{"compound": "non-crystalline In-Zn oxide of metal composition In:Zn = 5:1", "system": "In atom (bonded to 6 O; 3.78 Å from the defect) at an O vacancy (charge 0; the missing O was bonded to 4 In; nearest metals In at 1.9 Å, In at 1.9 Å, In at 2.3 Å, In at 2.4 Å and In at 3.8 Å)", "method": "DFT-r2SCAN", "remark": "such values missed their lab check, which had only other elements; a learned potential made the glass; it may ionize in a larger cell; the sign means little, as η is near 1", "C_Q (e²qQ/h) of ¹¹⁵In [MHz]": -156, "asymmetry parameter of the nuclear quadrupole interaction": 0.90}